Calculated properties

[r²SCAN] tetragonal AgK5O2Te (No. 123): heat of formation = -1.15 eV atom⁻¹
[PBEsol] monoclinic Ag3SiF7 (No. 8), under biaxial strain of +1.5% in the (100) plane: atomic volume = 13.9 A^3/atom
[optPBE-vdW] rhombohedral KHSe (No. 160): atomic volume = 26.2 A^3/atom
[revPBE0] orthorhombic ZnMgO2 (No. 65): calculated electronic band gap = 4.53 eV [lab value: Mg0.5Zn0.5O (alloy): band gap 4.5 eV (film)]
[PBEsol] Ti3N2 (R3m) (remark: without LO-TO splitting): highest Γ-point phonon frequency = 591 1/cm
[HISS] tetragonal AgLuO (No. 129): frequency of the lowest Γ-point optical mode (negative values denote imaginary frequencies) = 38.07 1/cm
[SevenNet-0 (machine-learned potential)] paramontroseite VO2, under biaxial strain of +2.4% in the (010) plane (remark: without LO-TO splitting): highest Γ-point phonon frequency = 634 1/cm [lab value: unstrained VO2 (low-temperature phase, P21/c): highest zone-centre phonon 710 cm⁻¹ (infrared-active, E perpendicular to a_m, infrared spectroscopy)]
[PBEsol+DMFT] VP (P-6m2): largest long-lived d-shell local moment in the paramagnetic state = 0.102 Bohr magnetons, largest instantaneous d-electron local moment = 1.837 Bohr magnetons, quasiparticle mass renormalization = 1.229
[PBEsol] tetragonal Ga4InAs5 (No. 119) (remark: without LO-TO splitting): highest Γ-point phonon frequency = 268 1/cm
[PBEsol] rhombohedral GaInSc2N4 (No. 166): calculated minimum direct band gap = 2.215 eV
[SOGGA] hexagonal VTe2 (No. 187), under biaxial strain of +2% in the (0001) plane: magnetic moment = 0.31 μB per atom
[PBEsol] tetragonal Sc2ZnGeN4 (No. 82): atomic volume = 12.7 A^3/atom
[PET-OMat-S (machine-learned potential)] orthorhombic Ag2Pt5Pd (No. 71), under uniaxial strain of -1.6% in the [001] direction: frequency of the lowest Γ-point optical mode (negative values denote imaginary frequencies) = 75.71 1/cm
[HSE06] rhombohedral HfSH2 (No. 160): atomic volume = 10.9 A^3/atom
[PET-OMAD-S (machine-learned potential)] tetragonal TaZr5Si4 (No. 83): atomic volume = 17.7 A^3/atom
[r²SCAN] orthorhombic CoSi (No. 62), under biaxial strain of -1.2% in the (001) plane: frequency of the lowest Γ-point optical mode (negative values denote imaginary frequencies) = 151.0 1/cm